Computed values

We ran r²SCAN+rVV10//rev-vdW-DF2 on the elementary step (CH3)3CNH2* → CH3C(CH2)(CH3)NH2* + H* over Ru(0001) in the presence of 1.3 adsorbed PhEt molecules per nm² (1.59 nm² cell, PhEt: ethylbenzene) (remark: the same calculation in rev-vdW-DF2 missed its lab check on clean surfaces' barriers; the clean surface's cell may differ in width) and found that its transition-state energy relative to that on the clean surface, both referenced to the gas phase is 0.39 eV.